First-principles data

| crystal | symmetry | method | magnetic moment [μB per atom] |
|---|---|---|---|
| ScHf3N5 | P21/m | r²SCAN | 0.0 |
| tetragonal BrLaO | P4/nmm | r²SCAN | 0.0 |
| tetragonal MoW₂Zn | P4/nmm | r²SCAN | 0.0 |
| cubic La₂Pd | Fd3̄m | r²SCAN | 0.0 |